Compound	Case	Functional	Remark	Transition-state Rh–C bond length for the bond being broken [Å]	Absolute value of the transition-state imaginary frequency, frozen slab [cm-1]	Bader charge on the adsorbate in the transition state (net) [e]	Zero-point vibrational energy correction to the forward reaction barrier [eV]
reaction Rh(cod)(Cp)* → Rh(Cp)* + cod* on Rh(111) precovered with 3.8 NH per nm²	1.57 nm² cell, cod: 1,5-cyclooctadiene	rev-vdW-DF2	DFT didn't follow the whole path	2.15	181	0.09	-0.21
the reaction Rh(acac)(CO)2* → Rh(CO)2* + acac* on Al/Rh-terminated RhAl(110)	acac: acetylacetonate	rev-vdW-DF2	the barrier may be too low, as DFT didn't follow the whole path	3.02	44	-1.73	0.00
reaction Rh(acac)(CO)2* → Rh(acac)(CO)* + CO* on Si-terminated MnP-type RhSi(011) (axes b < a < c)	acac: acetylacetonate	rev-vdW-DF2	a lower path, on which other bonds change too, may exist	3.02	410	-1.33	-0.02